Calculated properties

Compound & Space group & Case & Theory & Remark & Transition level above valence band (+2/+1) [eV] & Transition level below conduction band (+2/+1) [eV] \\
\hline
InGaZnO$_{4}$ & P2/m & P$_{\mathrm{O}}$ center, cation-ordered structure, O site coordinated by 2 Ga + 2 Zn (mean distance 2.03 Å), total magnetic moment 1 μB for q = +2 and 0 μB for q = +1 & r2SCAN & one charge is never the lowest (negative U); this method missed its lab check & 0.43 & 1.36 \\